When monoclinic Ho4OsBr4 [C2/c] is calculated with r2SCAN+rVV10, the electrons per atom (filled shells, Ho 5d) is 1.9, the band centre from the valence band top (filled shells, Ho 5d) is -2.71 eV, the electrons per atom (filled shells, Os 5d) is 6.9, the band centre from the valence band top (filled shells, Os 5d) is -2.44 eV, the electrons per atom (filled shells, Br 4p) is 5.3 and the band centre from the valence band top (filled shells, Br 4p) is -5.67 eV.
We ran r2SCAN+rVV10 on Y3ScSe6 [R-3] and found that its electrons per atom (filled shells, Y 4d) is 1.7, its electrons per atom (filled shells, Sc 3d) is 1.6, its electrons per atom (filled shells, Se 4p) is 4.8 and its band centre from the valence band top (filled shells, Se 4p) is -1.88 eV.
We ran r2SCAN+rVV10 on orthorhombic Sm3Bi7 [Immm] and found that its electrons per atom (filled shells, Sm 5d) is 2.2, its band centre from the Fermi level (filled shells, Sm 5d) is -1.87 eV, its electrons per atom (filled shells, Bi 6s) is 1.8, its band centre from the Fermi level (filled shells, Bi 6s) is -10.55 eV, its electrons per atom (filled shells, Bi 6p) is 3.3 and its band centre from the Fermi level (filled shells, Bi 6p) is -2.19 eV.
When orthorhombic Nb3C2 [Fddd] is calculated with DFT-r2SCAN, the electrons per atom (filled shells, Nb 4d) is 4.0, the band centre from the Fermi level (filled shells, Nb 4d) is -3.29 eV, the electrons per atom (filled shells, C 2p) is 3.2 and the band centre from the Fermi level (filled shells, C 2p) is -4.53 eV.
We ran DFT-r2SCAN on YScPd2Sb2 [Pm] and found that its electrons per atom (filled shells, Sb 5s) is 1.5, its band centre from the valence band top (filled shells, Sb 5s) is -10.17 eV, its electrons per atom (filled shells, Sb 5p) is 3.8 and its band centre from the valence band top (filled shells, Sb 5p) is -3.34 eV.
When orthorhombic Ba2Pt3Ga5 [Ibam] is calculated with DFT-r2SCAN, the electrons per atom (filled shells, Ba 5p) is 5.9, the band centre from the Fermi level (filled shells, Ba 5p) is -13.19 eV, the electrons per atom (filled shells, Pt 5d) is 9.1, the band centre from the Fermi level (filled shells, Pt 5d) is -3.30 eV, the electrons per atom (filled shells, Ga 4s) is 1.3 and the band centre from the Fermi level (filled shells, Ga 4s) is -6.24 eV.
When orthorhombic Sr2SmCu2GaO7 [Ima2] is calculated with r2SCAN+U, the electrons per atom (filled shells, Ga 4p) is 0.8, the band centre from the valence band top (filled shells, Ga 4p) is -3.20 eV, the electrons per atom (filled shells, O 2p) is 5.1 and the band centre from the valence band top (filled shells, O 2p) is -2.38 eV.
When rhombohedral Rb2Sr(CO3)2 [R-3m] is calculated with DFT-r2SCAN, the electrons per atom (filled shells, Rb 4p) is 6.0, the band centre from the valence band top (filled shells, Rb 4p) is -9.50 eV, the electrons per atom (filled shells, C 2p) is 1.4, the band centre from the valence band top (filled shells, C 2p) is -5.83 eV, the electrons per atom (filled shells, O 2p) is 4.9 and the band centre from the valence band top (filled shells, O 2p) is -2.98 eV.
When orthorhombic La3Ni2Ag2Si4 [Immm] is calculated with DFT-r2SCAN, the electrons per atom (filled shells, Ag 4d) is 9.7, the band centre from the Fermi level (filled shells, Ag 4d) is -5.61 eV, the electrons per atom (filled shells, Si 3p) is 3.1 and the band centre from the Fermi level (filled shells, Si 3p) is -2.77 eV.
When triclinic Ga23O27N5 [P1] is calculated with DFT-r2SCAN, the electrons per atom (filled shells, Ga 4s) is 0.6, the band centre from the valence band top (filled shells, Ga 4s) is -6.93 eV, the electrons per atom (filled shells, Ga 4p) is 0.8, the band centre from the valence band top (filled shells, Ga 4p) is -4.70 eV, the electrons per atom (filled shells, O 2p) is 4.9 and the band centre from the valence band top (filled shells, O 2p) is -4.04 eV.
We ran r2SCAN+rVV10 on monoclinic BaSr5S6 [C2/m] and found that its electrons per atom (filled shells, Ba 5p) is 6.0, its band centre from the valence band top (filled shells, Ba 5p) is -11.38 eV, its electrons per atom (filled shells, S 3p) is 5.5 and its band centre from the valence band top (filled shells, S 3p) is -1.02 eV.
When tetragonal Hf2TiAu [P4/mmm] is calculated with DFT-r2SCAN, the electrons per atom (filled shells, Hf 5d) is 3.2, the band centre from the Fermi level (filled shells, Hf 5d) is -1.79 eV, the electrons per atom (filled shells, Ti 3d) is 2.8, the band centre from the Fermi level (filled shells, Ti 3d) is -1.18 eV, the electrons per atom (filled shells, Au 5d) is 9.5 and the band centre from the Fermi level (filled shells, Au 5d) is -5.44 eV.